First-principles data

compound & case & method & remark & base-10 logarithm of the reverse rate constant (s⁻¹) including zero-point energy at 125 °C & base-10 logarithm of the reverse rate constant (s⁻¹) including zero-point energy at 400 °C \\
\hline
V_O defect in the interface region of a-La$_2$O$_3$ on a-SiO$_2$ & 0.3 Å into the amorphous SiO2 from interface 1, total charge 0, reaction: the O vacancy + H2 → 2 H on its cations & RPBE + transition-state theory with a kT/h prefactor & one path at one site in one model; the H2 is bound to the site; not checked against measurements & 3.4 & 7.5 \\